{"formula": "KNi2AlO6", "sg": "Cmcm", "xc": "HSE", "computed band gap [eV]": 3.32}
{"formula": "YCu3Te3", "sg": "R-3", "observed": "YCu3Te3 (trigonal, P-3): band gap = 0.72 eV (thermal gap from conductivity)", "xc": "HSE", "computed band gap [eV]": 1.31}
{"formula": "Mg2IrH5", "sg": "P4/nmm", "xc": "r²SCAN", "computed band gap [eV]": 0.89}
{"formula": "PbLuO2F", "sg": "Pnma", "xc": "HSE", "computed band gap [eV]": 3.72}
{"formula": "TlInS2-II", "observed": "TlInS2 (C2/c): band gap = 2.2 eV (indirect)", "xc": "HSE", "computed band gap [eV]": 1.23}
{"formula": "Lu3CuSiS7", "sg": "P63", "xc": "r²SCANh", "computed band gap [eV]": 3.08}
{"formula": "Ba2CdO3", "sg": "Cmcm", "xc": "HSE", "computed band gap [eV]": 3.72}
{"formula": "LiBiO3", "sg": "Pccn", "observed": "optical gap = 1.8 eV (diffuse reflectance)", "xc": "r²SCANh", "computed band gap [eV]": 1.54}
{"formula": "CsAlI4", "sg": "I41/a", "xc": "HSEsol", "computed band gap [eV]": 4.18}
{"formula": "Na2LiAlP2", "sg": "P-4m2", "xc": "r²SCAN", "computed band gap [eV]": 1.86}
{"formula": "H2Si2O3", "sg": "P321", "xc": "GGA-PBE", "computed band gap [eV]": 6.75}
{"formula": "LiCuS", "sg": "F-43m", "observed": "LiCuS (phase not stated): optical gap = 2.0 eV (indirect transition assumed, sputtered film, optical transmission and reflection)", "xc": "HSE", "computed band gap [eV]": 2.31}